formula & symmetry & method & result \\
\hline
BaCa$_2$Ag$_2$Sn$_2$ & #166 & DFT-r2SCAN & modulus of the calcium nuclear quadrupole coupling e²Qq/h 0.865 MHz; highest nuclear quadrupole resonance frequency of calcium 0.185 MHz; electric field gradient V$_{zz}$ at Ag 15.5 ×10²¹ V/m²; EFG asymmetry (Ag) 0.00; electric field gradient V$_{zz}$ at Sn -1.78 ×10²¹ V/m²; EFG asymmetry (Sn) 0.00 \\
HfAu4 & I4/m & DFT-r2SCAN & unscreened free-carrier plasma energy ħω_p 3.79 eV; smallest principal value of unscreened ħω_p 3.61 eV; lowest plasmon energy ħω_pl 11.89 eV; localized surface plasmon resonance quality factor −ε$_1$/ε$_2$ at 633 nm 0.11; percentage of solar radiation absorbed by an opaque slab 44 %; visible light transmittance of a 10 nm film 20 % \\
CsYPtTe$_3$ & #11 & r²SCAN+rVV10 & Te 5s-band center vs. E$_F$ (occupied states) -11.74 eV; Te 5p PDOS per atom integrated over occupied states 4.5; Te 5p-band center vs. E$_F$ (occupied states) -3.16 eV \\
Rb$_4$PuO$_5$ & #79 & r²SCAN+U & E$_f$ -2.11 eV/atom \\
C$_{23}$H$_{22}$O$_5$ & #1 & r²SCAN+rVV10 shifted to the HSE06 gap & direct optical absorption onset E$_{onset}$ at 1 μm⁻¹ 3.42 eV; calculated blueshift of the absorption onset from the bandgap 0.00 eV; direct optical absorption onset E$_{onset}$ at 10 μm⁻¹ 3.46 eV; α at 589 nm (direct transitions only) 0.00 per μm; ideal solar cell efficiency for a 0.5 μm thick absorber with direct absorption only 1.6 % \\
BaCu$_2$Si & #166 & DFT-HSE06 & calculated E$_{gap}$ 0.00 eV \\
Cs2Mg3SiAs4 & C222 & r²SCAN+rVV10 & mean Cs Bader volume 37.9 Å³; mean Mg Bader volume 6.8 Å³; mean Si Bader volume 15.7 Å³; mean As Bader volume 41.9 Å³ \\
ZrNi$_5$Sb & #123 & DFT-r2SCAN & lightness (L*) 85; color coordinate a* 0.00; b* value 5; chroma in the CIE L*a*b* colour space 5 \\
Y$_3$RhCu$_2$ & #164 & DFT-r2SCAN & electric field gradient V$_{zz}$ at Rh -1.54 ×10²¹ V/m²; EFG asymmetry (Rh) 0.00; electric field gradient V$_{zz}$ at Cu -0.09 ×10²¹ V/m²; EFG asymmetry (Cu) 0.00; modulus of the copper nuclear quadrupole coupling e²Qq/h 0.503 MHz; highest nuclear quadrupole resonance frequency of copper 0.252 MHz \\
CuZn$_2$TeO$_6$ & #14 & r²SCAN+U & electric field gradient V$_{zz}$ at Cu -12.3 ×10²¹ V/m²; EFG asymmetry (Cu) 0.09; modulus of the copper nuclear quadrupole coupling e²Qq/h 65.4 MHz; highest nuclear quadrupole resonance frequency of copper 32.7 MHz; electric field gradient V$_{zz}$ at Zn -3.74 ×10²¹ V/m²; EFG asymmetry (Zn) 0.58 \\
GdMgAg$_2$ & #225 & DFT-r2SCAN & Re(ε) at 633 nm -7.4; dielectric loss factor ε″ at 633 nm wavelength 9.6 \\
C14H14O7Zn & P21 & r²SCAN+rVV10 shifted to the HSE06 gap & n$_b$(589 nm) 1.62; 589 nm index of refraction with vibration direction approximately normal to (100) 1.81; refractive index at 589 nm at 4° to the c axis 2.09 \\